DFT results

Formula & Space group & Functional & Result \\
\hline
Lu2TlC & P63/mmc & r²SCAN & average Lu Bader charge 1.67 e; average Tl Bader charge -1.06 e; average C Bader charge -2.29 e \\
Na4TeO5 & P-1 & r²SCAN & splitting of the top two valence bands 0.00 eV \\
AgSb2TeSe3 & R-3m & r2SCAN+rVV10 & imaginary part of the interband dielectric function at 0.5 eV 13; imaginary part of the interband dielectric function at 0.75 eV 3.0; imaginary part of the interband dielectric function at 1 eV 3.4; imaginary part of the interband dielectric function at 1.25 eV 2.9; imaginary part of the interband dielectric function at 1.5 eV 3.0; imaginary part of the interband dielectric function at 2 eV 11 \\
InAg2GeS4 & I-4 & r²SCAN & centre of gravity of the occupied Ge 4s states with respect to the Fermi energy -8.86 eV; occupation n_4p per Ge atom 1.9; occupation n_3p per S atom 4.7; centre of gravity of the occupied S 3p states with respect to the Fermi energy -4.33 eV \\
Sr2NpSe4 & Pbam & r2SCAN+rVV10 & strontium electric field gradient (Vzz) 3.34 ×10²¹ V/m²; Sr quadrupolar asymmetry parameter ηQ 0.87; size of the Sr NMR quadrupolar coupling CQ 24.6 MHz; position of the highest-frequency peak in the strontium NQR spectrum 3.84 MHz \\
titanium monoxide & P-62m & r2SCAN+U & plasma energy ħω_p 1.35 eV; Fermi velocity vF (rms) 2.66 ×10⁵ m/s; ρλ 79.5 ×10⁻¹⁶ Ω m²; plasma frequency along the direction where it is lowest 1.28 eV; maximum Drude plasma frequency 1.39 eV; resistivity–mean free path product along the best axis 79.5 ×10⁻¹⁶ Ω m² \\
CdMgNa2Cl6 & R3 & r²SCAN & distance between the nearest magnesium and chlorine atoms 2.49 Å; distance between the nearest cadmium and chlorine atoms 2.60 Å; distance between the nearest sodium and chlorine atoms 2.73 Å \\
Zr2CeF11 & Ibam & HSE & maximum magnitude of the atomic-sphere moment μ(Ce) 0.95 Bohr magnetons \\
In2NiSe4 & P1 & r2SCAN+rVV10 & occupation n_3d per Ni atom 8.5; occupied Ni 3d band center relative to the valence band maximum -2.71 eV; occupation n_5s per In atom 1.0; occupied In 5s band center relative to the valence band maximum -6.27 eV; occupation n_5p per In atom 1.6; occupation n_4p per Se atom 4.6 \\
NbNaRb2Te4 & I-42m & r2SCAN+rVV10 & effective mass of electrons 0.85 m₀ \\
C2H8CuMoN2O4 & P21/c & r2SCAN+rVV10 & effective mass of electrons 18.00 m₀ \\
SnPtTb & Pnma & r²SCAN & average Tb Bader charge 1.64 e; average Pt Bader charge -1.72 e; average Sn Bader charge 0.07 e \\